Crystal; Symmetry; Case; Functional; Result
Cu3Ni2Ba; P6/mmm; -; PBEsol; "basal-plane resistivity scaling figure of merit (ρ_0λ) 15.00 10⁻¹⁶ Ω m²; ρ × λ parallel to the c axis 15.50 10⁻¹⁶ Ω m²; Poisson's ratio ν_H in the Hill approximation 0.315; longitudinal sound speed in the polycrystalline material 4.445 km s⁻¹; v_t (polycrystal) 2.308 km s⁻¹; Debye temperature derived from elastic moduli 310.8 K"
AlZn3Sr2; P-6m2; -; PBEsol; "basal-plane resistivity scaling figure of merit (ρ_0λ) 11.45 10⁻¹⁶ Ω m²; ρ × λ parallel to the c axis 13.75 10⁻¹⁶ Ω m²; Poisson's ratio ν_H in the Hill approximation 0.259; longitudinal sound speed in the polycrystalline material 4.003 km s⁻¹; v_t (polycrystal) 2.284 km s⁻¹; Debye temperature derived from elastic moduli 260.4 K"
CuRu5; P-62m; -; PBEsol; "basal-plane resistivity scaling figure of merit (ρ_0λ) 10.56 10⁻¹⁶ Ω m²; ρ × λ parallel to the c axis 8.430 10⁻¹⁶ Ω m²; Poisson's ratio ν_H in the Hill approximation 0.301; longitudinal sound speed in the polycrystalline material 6.491 km s⁻¹; v_t (polycrystal) 3.465 km s⁻¹; Debye temperature derived from elastic moduli 489.5 K"
TaW2Mo3; P4/mmm; -; PBEsol; "basal-plane resistivity scaling figure of merit (ρ_0λ) 7.875 10⁻¹⁶ Ω m²; ρ × λ parallel to the c axis 8.025 10⁻¹⁶ Ω m²; Poisson's ratio ν_H in the Hill approximation 0.297; longitudinal sound speed in the polycrystalline material 5.612 km s⁻¹; v_t (polycrystal) 3.017 km s⁻¹; Debye temperature derived from elastic moduli 399.9 K"
Rh2Cu; I4/mmm; -; PBEsol; "basal-plane resistivity scaling figure of merit (ρ_0λ) 5.144 10⁻¹⁶ Ω m²; ρ × λ parallel to the c axis 5.277 10⁻¹⁶ Ω m²"
niobium(II) sulfide (NbS); P-6m2; -; PBEsol; "basal-plane resistivity scaling figure of merit (ρ_0λ) 9.359 10⁻¹⁶ Ω m²; ρ × λ parallel to the c axis 6.020 10⁻¹⁶ Ω m²"
W2VNb; P4/mmm; -; optPBE-vdW; "basal-plane resistivity scaling figure of merit (ρ_0λ) 6.346 10⁻¹⁶ Ω m²; ρ × λ parallel to the c axis 7.185 10⁻¹⁶ Ω m²"
NiRh2; I4/mmm; -; r2SCAN; "basal-plane resistivity scaling figure of merit (ρ_0λ) 3.740 10⁻¹⁶ Ω m²; ρ × λ parallel to the c axis 3.907 10⁻¹⁶ Ω m²"
AgTaTiC; R3m; -; r2SCAN+rVV10; "basal-plane resistivity scaling figure of merit (ρ_0λ) 37.03 10⁻¹⁶ Ω m²; ρ × λ parallel to the c axis 54.31 10⁻¹⁶ Ω m²"
Cu2HfY; P4/mmm; -; r2SCAN; "basal-plane resistivity scaling figure of merit (ρ_0λ) 10.33 10⁻¹⁶ Ω m²; ρ × λ parallel to the c axis 24.39 10⁻¹⁶ Ω m²"
AuAgMg2Ba; I4mm; -; PBEsol; "basal-plane resistivity scaling figure of merit (ρ_0λ) 14.59 10⁻¹⁶ Ω m²; ρ × λ parallel to the c axis 18.00 10⁻¹⁶ Ω m²; Poisson's ratio ν_H in the Hill approximation 0.335; longitudinal sound speed in the polycrystalline material 3.248 km s⁻¹; v_t (polycrystal) 1.617 km s⁻¹; Debye temperature derived from elastic moduli 184.7 K"
InTaSe2; P-6m2; -; PBEsol; "basal-plane resistivity scaling figure of merit (ρ_0λ) 21.89 10⁻¹⁶ Ω m²; ρ × λ parallel to the c axis 32.92 10⁻¹⁶ Ω m²"
CuZnCaGe2; I-4m2; -; PBEsol; "basal-plane resistivity scaling figure of merit (ρ_0λ) 17.32 10⁻¹⁶ Ω m²; ρ × λ parallel to the c axis 23.94 10⁻¹⁶ Ω m²; Poisson's ratio ν_H in the Hill approximation 0.254; longitudinal sound speed in the polycrystalline material 4.869 km s⁻¹; v_t (polycrystal) 2.795 km s⁻¹; Debye temperature derived from elastic moduli 355.2 K"
WSc; P4/nmm; on the lattice of TiW; PBEsol; "basal-plane resistivity scaling figure of merit (ρ_0λ) 8.510 10⁻¹⁶ Ω m²; ρ × λ parallel to the c axis 15.34 10⁻¹⁶ Ω m²"
NiCu2Al; I4/mmm; -; r2SCAN; "basal-plane resistivity scaling figure of merit (ρ_0λ) 7.487 10⁻¹⁶ Ω m²; ρ × λ parallel to the c axis 6.492 10⁻¹⁶ Ω m²"
ZnZr4Hf; P4/mmm; -; PBEsol; "basal-plane resistivity scaling figure of merit (ρ_0λ) 9.030 10⁻¹⁶ Ω m²; ρ × λ parallel to the c axis 21.94 10⁻¹⁶ Ω m²; Poisson's ratio ν_H in the Hill approximation 0.355; longitudinal sound speed in the polycrystalline material 4.239 km s⁻¹; v_t (polycrystal) 2.008 km s⁻¹; Debye temperature derived from elastic moduli 244.9 K"